Simulation summary

rev-vdW-DF2 gives the reaction Si3H8* + Cl* → SiH3SiH2SiH2* + HCl* on Si-terminated MnP-type RhSi(011) (axes b < a < c) precovered with 7.6 Cl per nm² (1.58 nm² cell) (remark: this method missed its lab check on clean surfaces' barriers; the layer rearranges into a higher form than its reference, and a lower one may exist; it binds differently on the clean surface; the clean surface's value is doubtful) a transition-state energy relative to that on the clean surface, both referenced to the gas phase of 1.51 eV.
rev-vdW-DF2 predicts that a 5-atom Rh cluster on CH$_{3}$-terminated Si(111), with one CH$_{3}$ per top-layer Si atom (lowest form found, unreacted with the surface) (remark: the same calculation in r2SCAN+rVV10 missed its lab check; may include a change of the surface itself; an atom lies within the surface; the lowest form lies wholly beneath the top layer; a much lower form may have been missed; the flat form isn't level) has an E$_{b}$ = [n E$_{adatom}$/slab − E$_{cluster}$/slab − (n − 1) E$_{slab}$]/n of 0.92 eV and an energy to remove one atom from the cluster as an isolated adatom of 1.08 eV.
HISS predicts that interstitial Si near the interface of SiO2 on Si(001) (model 3) (1.0 Å into the amorphous SiO2 from interface 1, bonded to 3 O at charge +2, bonded to 1 H + 3 Si at charge 0) (remark: one site in one model; shallow levels aren't counted; includes a wider rearrangement of the stack; the defect moves or rebonds away from this site) has a stable charge state throughout the Si band gap of 0.00 e.
rev-vdW-DF2 predicts that the band of the symmetric C-H stretch of CH3 bonded to C (6 modes per cell) at the reacting site after the step O-H* + Hf(OiPr)4 → O-Hf(OiPr)3* + iPrOH on α-cristobalite SiO$_{2}$(101) with a single-silanol density of 4.9 nm⁻² (1.6 nm² cell) (remark: such values missed their lab check in r2SCAN+rVV10; the product may have lower forms) has a harmonic freq. (intensity-weighted avg.) of 2935 cm⁻¹.